Calculated properties

r²SCAN predicts that S segregant at the Ta-terminated Rh(111)/WC-type TaN(0001) coincidence interface (lowest-energy site, one solute atom per 1.00 nm², 16:13 surface unit cell match, twist angle 13.9°, TaN strain 1.5% and 1.5%) (remark: an idealized interface, with no sites tried inside the TaN) has a nearest Rh neighbor distance of the S solute of 2.32 Å, a nearest Ta neighbor distance of the S solute of 2.56 Å, a q_Bader of the S solute of -0.58 e and a site volume of the S solute from Voronoi tessellation of 13.1 Å3.